Calculated properties

| compound | space group | functional | result |
|---|---|---|---|
| RbErS2 | R-3m, #166 | r²SCAN | mass density 4.92 g/cc; ΔE vs. competing phases -101 meV/atom |
| Hf2Hg2B3 | P-3m1, #164 | r2SCAN+rVV10 | mass density 13.49 g/cc; ΔE vs. competing phases 21 meV/atom; cohesive energy (E_coh) 5.53 eV/atom; DOS at the Fermi level 0.21 per eV per atom |